NbRu3Al2 in Cmmm, neutral Ru-on-Nb antisite, 24-atom cell, from the pure elements by PET-OMAD-S (machine-learned potential) -> formation energy 2.3 eV
(11-20) CoAg surface in R-3m, 8.0 Å slab by GGA-PBEsol -> surface energy 1.4 J/m²
MoSeTe in R3m by PBE+D3(BJ) -> hole mass (harmonic mean over directions) 1.051 m_e, shear modulus (Hill average) 37.35 GPa, Young's modulus (Hill average) 90.94 GPa, elastic constant C11 158.7 GPa, elastic constant C12 37.02 GPa
(001) ordered Mg0.5Zn0.5O surface in I4_1/amd, 8.6 Å slab by GGA-PBE -> surface energy 0.7 J/m²
(100) ZrWTe8 surface in P422, 19.4 Å slab by PET-OMat-S (machine-learned potential) -> surface energy 0.1 J/m²
PaSb2, (100)-oriented slab, ~9 Å thick, outermost Sb replaced by Pb by DFT-LDA -> calculated band gap 0.0 eV
Cs2AgInCl6 double perovskite in Fm-3m, Zn at the In position, 1 in every 4 substituted by mBJ (remark: doubtful) -> net spin moment of the cell 0.498 μB, largest spin moment on one atom 0.107 μB
LaAl6 in P4/nbm by r²SCAN+D4 -> density of states within about 0.4 eV of the Fermi level 0.249 states/eV per atom